Compound & Symmetry & Case & Theory & Remark & Result \\
\hline
Cu₃Au₂Ni₄ & #12 & - & DFT (PBEsol) & - & mean density of states in a window of roughly ±0.4 eV centred on EF 1.243 states/eV per atom; near-EF spin polarization -21.41 %; maximum site-projected spin moment 0.246 μB \\
InTi₃N & #221 & In-site Bi (Bi_In), substitution level 1/8 & DFT (PBEsol) & doubtful & substitution energy 1.2 eV \\